First-principles data

Task: estimate the PBE0-D3(BJ)//ωB97X-D3(BJ) result for the gas-phase dissociation HfCp(OH)3 → HfCp(OH)2 + OH (remark: not checked against measurements).
Answer: bond dissociation energy at 0 K 5.19 eV

Q: What does B2GP-PLYP-D3(BJ)//ωB97X-D3(BJ) give for the dissociation of MnI(CO)2 into Mn(CO)2 and I in the gas phase (remark: not checked against measurements; spin-contaminated)?
A: The bond dissociation energy at 0 K is 2.72 eV.

Task: estimate the B2GP-PLYP-D3(BJ)//ωB97X-D3(BJ) result for the gas-phase dissociation W(vinyl)Cl5 → WCl5 + C2H3 (remark: not checked against measurements).
Answer: bond dissociation energy at 0 K 1.62 eV

Q: What does ωB97M-V//ωB97X-D3(BJ) give for the gas-phase dissociation AlH3(NMe3) → AlH2(NMe3) + H (remark: not checked against measurements)?
A: The bond dissociation energy at 0 K is 3.87 eV.

Q: What does B2GP-PLYP-D3(BJ)//ωB97X-D3(BJ) give for the gas-phase dissociation MoCl(NMe2) → MoCl + NMe2 (remark: not checked against measurements)?
A: The bond dissociation energy at 0 K is 3.15 eV.

Task: estimate the r2SCAN-D4//ωB97X-D3(BJ) result for the gas-phase dissociation Rh(acac)(cod) → Rh(acac) + cod (acac: acetylacetonato, cod: 1,5-cyclooctadiene) (remark: not checked against measurements; a ground state's spin is unsure).
Answer: bond dissociation energy at 0 K 4.17 eV

Task: estimate the ωB97M-V//ωB97X-D3(BJ) result for the gas-phase dissociation CH2SiMe3 → CH3Si(CH)(CH3)2 + H (parent molecule: trimethylsilylmethyl radical) (remark: not checked against measurements).
Answer: bond dissociation energy at 0 K 4.35 eV

Task: estimate the r2SCAN-D4//ωB97X-D3(BJ) result for the dissociation of FNO2 into FNO and O in the gas phase (remark: not checked against measurements).
Answer: bond dissociation energy at 0 K 3.26 eV

Task: estimate the r2SCAN-D4//ωB97X-D3(BJ) result for the gas-phase dissociation Me2CO → CH3CO + CH3 (parent molecule: acetone) (remark: not checked against measurements).
Answer: bond dissociation energy at 0 K 3.30 eV

Task: estimate the r2SCAN-D4//ωB97X-D3(BJ) result for the gas-phase dissociation MnOBr → MnO + Br (remark: not checked against measurements).
Answer: bond dissociation energy at 0 K 2.95 eV

Q: What does B2GP-PLYP-D3(BJ)//ωB97X-D3(BJ) give for the dissociation of WFCl2 into WFCl and Cl in the gas phase (remark: not checked against measurements; includes a large, rough spin-orbit shift; a ground state's spin is unsure)?
A: The bond dissociation energy at 0 K is 4.19 eV.

Q: What does PBE0-D3(BJ)//ωB97X-D3(BJ) give for the unimolecular gas-phase decomposition of Ni(CO)3 to Ni(CO)2 + CO (remark: not checked against measurements)?
A: The bond dissociation energy at 0 K is 1.45 eV.

Q: What does r2SCAN-D4//ωB97X-D3(BJ) give for the dissociation of BCl3(AsH3) into BCl2(AsH3) and Cl in the gas phase (remark: not checked against measurements)?
A: The bond dissociation energy at 0 K is 4.42 eV.

Q: What does r2SCAN-D4//ωB97X-D3(BJ) give for the dissociation of CF3O into CF3 and O in the gas phase (parent molecule: trifluoromethoxy radical) (remark: not checked against measurements)?
A: The bond dissociation energy at 0 K is 4.24 eV.

Q: What does ωB97M-V//ωB97X-D3(BJ) give for the gas-phase dissociation W(NtBu)(NMe2) → W(NMe2) + NtBu (remark: not checked against measurements; a ground state's spin is unsure)?
A: The bond dissociation energy at 0 K is 5.11 eV.

Q: What does ωB97M-V//ωB97X-D3(BJ) give for the gas-phase dissociation ZrCl4(OH2) → ZrCl4 + H2O (remark: not checked against measurements)?
A: The bond dissociation energy at 0 K is 0.64 eV.

Q: What does r2SCAN-D4//ωB97X-D3(BJ) give for the gas-phase dissociation (SiCl3)2O → SiCl3O + SiCl3 (parent molecule: hexachlorodisiloxane) (remark: not checked against measurements)?
A: The bond dissociation energy at 0 K is 5.55 eV.

Q: What does PBE0-D3(BJ)//ωB97X-D3(BJ) give for the gas-phase dissociation Ga(dmae) → Ga + dmae (dmae: 2-dimethylaminoethoxo) (remark: not checked against measurements)?
A: The bond dissociation energy at 0 K is 4.20 eV.

Task: estimate the r2SCAN-D4//ωB97X-D3(BJ) result for the dissociation of PtOCl into PtO and Cl in the gas phase (remark: not checked against measurements; a ground state's spin is unsure).
Answer: bond dissociation energy at 0 K 3.52 eV

Task: estimate the r2SCAN-D4//ωB97X-D3(BJ) result for the gas-phase dissociation Ru(MeCp)(dmpd) → Ru(MeCp) + dmpd (dmpd: 2,4-dimethylpentadienyl) (remark: not checked against measurements).
Answer: bond dissociation energy at 0 K 5.08 eV

Q: What does CCSD(T)//ωB97X-D3(BJ) give for the gas-phase dissociation CO → C + O (remark: not checked against measurements)?
A: The bond dissociation energy at 0 K is 11.00 eV.

Q: What does CCSD(T)//ωB97X-D3(BJ) give for the gas-phase dissociation Si(iPr)Cl3 → SiCl3 + iPr (remark: not checked against measurements)?
A: The bond dissociation energy at 0 K is 3.80 eV.

Q: What does CCSD(T)//ωB97X-D3(BJ) give for the dissociation of GeH2FCl into GeHFCl and H in the gas phase (remark: not checked against measurements)?
A: The bond dissociation energy at 0 K is 3.55 eV.

Q: What does PBE0-D3(BJ)//ωB97X-D3(BJ) give for the gas-phase dissociation Ge(GeH3)Cl3 → Ge(GeH3)Cl2 + Cl (remark: not checked against measurements)?
A: The bond dissociation energy at 0 K is 3.80 eV.